Computed values

Task: estimate the AFQMC on cohesion (with the RPA's size correction) result for Li$_3$Ca$_2$SbO$_6$ in C2/m.
Answer: cohesive energy by AFQMC 4.738 eV per atom and share of the cohesive energy that comes from correlation 39 %

Q: What does AFQMC on cohesion (with the RPA's size correction) give for RbSbS$_3$ in P2$_1$?
A: The cohesive energy by AFQMC is 3.161 eV per atom and the share of the cohesive energy that comes from correlation is 53 %.

Q: What does AFQMC on cohesion (with the RPA's size correction) give for Cs2PbBr4 in I4/mmm?
A: The cohesive energy by AFQMC is 3.12 eV per atom and the share of the cohesive energy that comes from correlation is 32.6 %.

Q: What does AFQMC on cohesion (with the RPA's size correction) give for Ge$_3$P$_4$ in P$\bar{4}$3m?
A: The cohesive energy by AFQMC is 3.68 eV per atom and the share of the cohesive energy that comes from correlation is 57.4 %.

Q: What does AFQMC on cohesion (with the RPA's size correction) give for PbSb2O6 in P-31m?
A: The cohesive energy by AFQMC is 4.349 eV per atom and the share of the cohesive energy that comes from correlation is 55 %.

Task: estimate the AFQMC on cohesion (with the RPA's size correction) result for LiCaP in P$\bar{6}$m2.
Answer: cohesive energy by AFQMC 3.30 eV per atom and share of the cohesive energy that comes from correlation 39 %

Task: estimate the AFQMC on cohesion (with the RPA's size correction) result for ZnBe3Se4 in I-42m.
Answer: cohesive energy by AFQMC 3.761 eV per atom and share of the cohesive energy that comes from correlation 31 %

Task: estimate the AFQMC on cohesion (with the RPA's size correction) result for MgAl$_2$Te$_4$ in I$\bar{4}$.
Answer: cohesive energy by AFQMC 3.349 eV per atom and share of the cohesive energy that comes from correlation 40 %

Task: estimate the AFQMC on cohesion (with the RPA's size correction) result for LiBeAs in P4/nmm.
Answer: cohesive energy by AFQMC 3.29 eV per atom and share of the cohesive energy that comes from correlation 39 %

Task: estimate the AFQMC on cohesion (with the RPA's size correction) result for ordered BeGe$_{0.5}$Si$_{0.5}$N$_2$ in I$\bar{4}$.
Answer: cohesive energy by AFQMC 5.50 eV per atom and share of the cohesive energy that comes from correlation 37 %

Task: estimate the AFQMC on cohesion (with the RPA's size correction) result for BeSiAsP in Cc.
Answer: cohesive energy by AFQMC 4.06 eV per atom and share of the cohesive energy that comes from correlation 41 %

Task: estimate the AFQMC on cohesion (with the RPA's size correction) result for K2CuP in Cmcm.
Answer: cohesive energy by AFQMC 2.616 eV per atom and share of the cohesive energy that comes from correlation 57 %

Task: estimate the AFQMC on cohesion (with the RPA's size correction) result for CaInO$_2$Cl in C2/m.
Answer: cohesive energy by AFQMC 4.64 eV per atom and share of the cohesive energy that comes from correlation 35 %

Q: What does AFQMC on cohesion (with the RPA's size correction) give for reidite (ZrSiO4) in I41/a?
A: The cohesive energy by AFQMC is 7.04 eV per atom and the share of the cohesive energy that comes from correlation is 31 %.

Q: What does AFQMC on cohesion (with the RPA's size correction) give for beta-germanium(IV) nitride in P6$_3$/m?
A: The cohesive energy by AFQMC is 4.67 eV per atom and the share of the cohesive energy that comes from correlation is 50 %.

Task: estimate the AFQMC on cohesion (with the RPA's size correction) result for HgCdSeS in R3m.
Answer: cohesive energy by AFQMC 2.32 eV per atom and share of the cohesive energy that comes from correlation 49 %

Task: estimate the AFQMC on cohesion (with the RPA's size correction) result for B1 barium selenide.
Answer: cohesive energy by AFQMC 4.63 eV per atom and share of the cohesive energy that comes from correlation 28 %
As measured, it has a cohesive energy of 191 kcal/mol (298 K).

Task: estimate the AFQMC on cohesion (with the RPA's size correction) result for Tl$_2$HgSnSe$_4$ in I$\bar{4}$2m.
Answer: cohesive energy by AFQMC 2.817 eV per atom and share of the cohesive energy that comes from correlation 55 %

Task: estimate the AFQMC on cohesion (with the RPA's size correction) result for SiNCl in Pca21.
Answer: cohesive energy by AFQMC 5.032 eV per atom and share of the cohesive energy that comes from correlation 35 %

Task: estimate the AFQMC on cohesion (with the RPA's size correction) result for SrBe$_2$N$_2$ in I4/mcm.
Answer: cohesive energy by AFQMC 4.905 eV per atom and share of the cohesive energy that comes from correlation 34 %

Q: What does AFQMC on cohesion (with the RPA's size correction) give for RbInTe2 in I4/mcm?
A: The cohesive energy by AFQMC is 2.90 eV per atom and the share of the cohesive energy that comes from correlation is 43.5 %.

Task: estimate the AFQMC on cohesion (with the RPA's size correction) result for Mg$_2$AsN$_3$ in Cmc2$_1$.
Answer: cohesive energy by AFQMC 4.14 eV per atom and share of the cohesive energy that comes from correlation 50 %

Task: estimate the AFQMC on cohesion (with the RPA's size correction) result for MgBe$_2$N$_2$ in P$\bar{3}$m1.
Answer: cohesive energy by AFQMC 4.89 eV per atom and share of the cohesive energy that comes from correlation 33 %

Task: estimate the AFQMC on cohesion (with the RPA's size correction) result for Ca2(O2)F2 in P-3m1.
Answer: cohesive energy by AFQMC 4.89 eV per atom and share of the cohesive energy that comes from correlation 32 %